Computed values

the reaction Rh(hfac)(CO)2(g) + 17/2 H2(g) → Rh(s) + 4 CO(g) + 3 CH4(g) + 6 HF(g), hfac: hexafluoroacetylacetonate by ωB97M(2) with measured sublimation enthalpies (remark: the same calculation in ωB97M-V missed its lab check) => reaction enthalpy at 298 K -4.33 eV
gaseous GeHBr, name: bromogermylene by binary-encounter-Bethe (BEB) theory on G0W0 levels//ωB97X-D3(BJ) (remark: not checked against measurements) => electron-impact ionisation rate coefficient for Maxwellian electrons at kT = 2 eV 4.2e-16 m³/s, electron-impact ionisation rate coefficient for Maxwellian electrons at kT = 3 eV 3.1e-15 m³/s, electron-impact ionisation rate coefficient for Maxwellian electrons at kT = 5 eV 1.8e-14 m³/s, electron-impact ionisation rate coefficient for Maxwellian electrons at kT = 10 eV 7.9e-14 m³/s
reaction Ru(cod)(CO)3* → Ru(cod)(CO)2* + CO* on Ru(0001) precovered with 10.1 H per nm², 1.59 nm² cell, cod: 1,5-cyclooctadiene by r2SCAN+rVV10//rev-vdW-DF2 (remark: the same calculation in rev-vdW-DF2 missed its lab check on clean surfaces' barriers; the search may have missed a lower arrangement of the layer) => E$_{a}$,app (from the gas-phase reactant) -3.99 eV
unpassivated θ-TaN(0001), Ta-terminated, ordered monolayer of the phosphonic acid C10H6F17O3P (R-PO(OH)2 → RPO3H* + ½ H2, R = 1H,1H,2H,2H-perfluorodecyl) by BEEF-vdW on rev-vdW-DF2 geometries (remark: this kind of calculation missed its lab check; at one density or more, a head's P has sunk onto the metal, so it's no plain phosphonate; at one density or more, a packing that reacted further is lower, so the layer may not last; at one density or more, a proton has passed between the heads, so the equation gives their average form) => grafting density giving the lowest per-molecule energy (of 2.69, 3.36 and 3.84) 3.84 molecules/nm²
interfacial Ta in the Ru(0001)/two-layer graphene coincidence supercell, solute on the most open Ru site, 0.82 nm² per solute atom, 13:16 surface-cell match, 13.9° rotation, graphene strain -1% and -1% by r2SCAN+rVV10 (remark: not checked against measurements; an idealized interface, with no sites tried inside the graphene) => solute binding energy relative to a substitutional site in bulk Ru, negative if bound -0.50 eV
bare, unpassivated (100) MgO, surface Mg atom (bonded to 5 O, and to N of the adsorbate; 0.1 Å above the adsorbate-free surface's top heavy atom; one of 2 alike) beside intact adsorbed SiH2(NEt2)2, surface concentration Γ = 0.57 nm⁻² by PBEsol ΔSCF on r2SCAN+rVV10 geometries (remark: its lab check passed, but had no case like this) => Mg 2p3/2 core-level shift with respect to the substrate line 0.55 eV
non-crystalline SiO$_{2}$ carrying 4.1 OH per nm² of surface, Ge atom (in F2Ge; bonded to 2 F, and to 2 O of the surface) of the adsorbed product of the step O-H* + O-GeF3* → (O)2GeF2* + HF (earlier: GeF4 binds at O-H and loses F as HF), surface concentration Γ = 0.69 nm⁻² by HSE06 ΔSCF on r2SCAN+rVV10 geometries (remark: not checked against measurements; one small patch, and a learned potential made the glass; the surface is metastable, as it has a lower form; a 3p hole stands in for the 3d one; the product may have lower forms) => shift in Ge 3d5/2 core ionisation energy relative to germanium attached to 4 F in GeF$_{4}$ gas -1.65 eV
reaction 3 Ni(EtCp)2(g) + 11/2 AlCl3(g) → Ni3Al(s) + 9/2 AlCl(g) + 21 C2H2(g) + 12 HCl(g) by optB88-vdW//rev-vdW-DF2 (remark: this method missed its lab check, putting depositions too far uphill) => electronic reaction energy ΔE$_{r}$ 65.07 eV, thermodynamic driving force as ΔG of reaction at 200 °C, each gas at 1 bar 40.33 eV, thermodynamic driving force as ΔG of reaction at 300 °C, each gas at 1 bar 35.86 eV, thermodynamic driving force as ΔG of reaction at 400 °C, each gas at 1 bar 31.36 eV